{"formula": "ErPO4", "sg": "I41/amd", "xc": "r2SCAN", "electron effective mass in the ab plane [m0]": 1.1, "m_e*[001] [m0]": 1.5}
{"formula": "SnBiAgSe₃", "sg": "P2₁/m", "xc": "r2SCAN+rVV10", "electron mass 3° off the [101̄] direction [m0]": 0.18, "electron effective mass along the b axis [m0]": 0.29, "electron mass 2° off the [101] direction [m0]": 0.48}
{"formula": "In₂LiAsSe₂", "sg": "I4̄m2", "xc": "r2SCAN+rVV10", "electron effective mass in the ab plane [m0]": 0.12, "m_e*[001] [m0]": 0.13}
{"formula": "C₂₁H₂₃NO₅S", "sg": "P1", "xc": "r2SCAN+rVV10", "electron effective mass along a [m0]": 4.2}
{"formula": "LiAgIn2S4", "sg": "I-42m", "xc": "r2SCAN", "electron effective mass in the ab plane [m0]": 0.23, "m_e*[001] [m0]": 0.25}
{"formula": "InBiBr₆", "sg": "C2", "xc": "r2SCAN+rVV10", "m_e* at 10° from the (100) plane normal [m0]": 1.0, "electron effective mass along the b axis [m0]": 1.3, "electron effective mass at 10° from the c axis [m0]": 1.8}
{"formula": "Bi6ZrO8(PO4)2", "sg": "C2", "xc": "r2SCAN", "electron effective mass along a direction 4° from the reciprocal axis c* [m0]": 0.40, "electron effective mass along the b axis [m0]": 0.42, "effective electron mass at 4° to the a direction [m0]": 2.6}
{"formula": "CrLiF₄", "sg": "I4₁md", "xc": "r2SCAN+U", "electron effective mass in the ab plane [m0]": 7.7, "m_e*[001] [m0]": 17}
{"formula": "C₈H₈I₂", "sg": "P2₁/c", "xc": "r2SCAN+rVV10", "electron mass 12° off the [101̄] direction [m0]": 0.29, "electron effective mass along the b axis [m0]": 1.2, "electron effective mass along [101] [m0]": 8.2}
{"formula": "La₂Se₃O₉", "sg": "Pnma", "xc": "r2SCAN", "electron effective mass along the b axis [m0]": 1.7, "m_e*[001] [m0]": 2.5, "electron effective mass along a [m0]": 21}
{"formula": "CaWF5", "sg": "P21/c", "xc": "r2SCAN+U", "m_e*[001] [m0]": 0.43, "effective electron mass along a* [m0]": 0.82, "electron effective mass along the b axis [m0]": 0.83}
{"formula": "SnAg₂F₈", "sg": "C2/m", "xc": "r2SCAN", "electron effective mass along the b axis [m0]": 2.0, "electron effective mass at 8° from the c axis [m0]": 10, "m_e* at 8° from the (100) plane normal [m0]": 20}
{"formula": "VRb₃OF₅", "sg": "I4mm", "xc": "r2SCAN+U", "electron effective mass in the ab plane [m0]": 15, "m_e*[001] [m0]": 9.1}
{"formula": "CaC8O4F4·4H2O", "sg": "P21/m", "xc": "r2SCAN+rVV10", "electron effective mass along a [m0]": 3.3, "electron effective mass along the b axis [m0]": 8.7}
{"formula": "MgAg₃Rb₃Cl₈", "sg": "R3̄m", "xc": "r2SCAN+rVV10", "electron effective mass in the ab plane [m0]": 0.39, "m_e*[001] [m0]": 0.44}
{"formula": "RhLi₃H₆", "sg": "Pnma", "xc": "r2SCAN", "electron effective mass along the b axis [m0]": 0.37, "electron effective mass along a [m0]": 0.50, "m_e*[001] [m0]": 0.75}
{"formula": "CdLaSbO", "sg": "P4/nmm", "xc": "r2SCAN", "electron effective mass in the ab plane [m0]": 1.2, "m_e*[001] [m0]": 0.89}
{"formula": "Hg₂VO₇As", "sg": "Cm", "xc": "r2SCAN", "electron effective mass along the b axis [m0]": 0.70, "electron effective mass along a direction 5° from the reciprocal axis c* [m0]": 0.95, "effective electron mass at 5° to the a direction [m0]": 1.4}
{"formula": "Tl2ReBr2Cl4", "sg": "I4/mmm", "xc": "r2SCAN+rVV10", "electron effective mass in the ab plane [m0]": 1.5, "m_e*[001] [m0]": 7.7}
{"formula": "GaCaCsS₃", "sg": "Cmcm", "xc": "r2SCAN+rVV10", "electron effective mass along a [m0]": 0.22, "m_e*[001] [m0]": 0.62, "electron effective mass along the b axis [m0]": 1.5}
{"formula": "InSrNaCl₆", "sg": "P3̄1c", "xc": "r2SCAN+rVV10", "electron effective mass in the ab plane [m0]": 0.86, "m_e*[001] [m0]": 0.82}
{"formula": "SrAlH5", "sg": "Pbcm", "xc": "r2SCAN", "electron effective mass along the b axis [m0]": 0.32, "electron effective mass along a [m0]": 1.0, "m_e*[001] [m0]": 1.5}
{"formula": "C₃H₄BrCdN₃S", "sg": "P2₁/c", "xc": "r2SCAN+rVV10", "m_e* at 5° from the (100) plane normal [m0]": 0.63, "electron effective mass along the b axis [m0]": 3.0, "electron effective mass at 5° from the c axis [m0]": 4.2}
{"formula": "ordered Sr₁.₅Ca₀.₅NiWO₆", "sg": "P1", "xc": "r2SCAN+U", "electron mass 6° off the [11̄1] direction [m0]": 3.2, "electron mass 5° off the [11̄1̄] direction [m0]": 4.4, "electron mass 2° off the [110] direction [m0]": 7.0}
{"formula": "Cr₂PdAg₂O₆", "sg": "C2/m", "xc": "r2SCAN+U", "electron effective mass at 10° from the c axis [m0]": 0.81, "electron effective mass along the b axis [m0]": 1.7, "m_e* at 10° from the (100) plane normal [m0]": 1.8}
{"formula": "Tl₃LaB₄O₁₂", "sg": "R32", "xc": "r2SCAN", "electron effective mass in the ab plane [m0]": 0.53, "m_e*[001] [m0]": 0.75}
{"formula": "LiMnO(AsO4)", "sg": "P-1", "xc": "r2SCAN+U", "electron mass 27° off the [11̄1] direction [m0]": 2.3, "m_e* at 14° from the (010) plane normal [m0]": 3.7, "electron mass 14° off the [101̄] direction [m0]": 24}
{"formula": "ordered Mg₀.₅Zn₀.₅Te", "sg": "P4̄m2", "xc": "r2SCAN+rVV10", "electron effective mass in the ab plane [m0]": 0.16, "m_e*[001] [m0]": 0.20}
{"formula": "Ag3SbF8", "sg": "C222", "xc": "r2SCAN+rVV10", "electron effective mass along the b axis [m0]": 0.64, "m_e*[001] [m0]": 0.71, "electron effective mass along a [m0]": 0.80}
{"formula": "NpOF₃", "sg": "C2/m", "xc": "r2SCAN+rVV10", "m_e* at 5° from the (100) plane normal [m0]": 6.2}
{"formula": "Sn₂S₃O₁₂", "sg": "P1̄", "xc": "r2SCAN", "electron effective mass at 15° from the c axis [m0]": 1.6, "m_e* at 15° from the (100) plane normal [m0]": 3.1, "electron effective mass at 8° from the b axis [m0]": 6.3}
{"formula": "AgRhF5", "sg": "C2/c", "xc": "r2SCAN", "m_e* at 12° from the (100) plane normal [m0]": 1.6, "electron effective mass along the b axis [m0]": 3.0, "electron effective mass at 12° from the c axis [m0]": 10}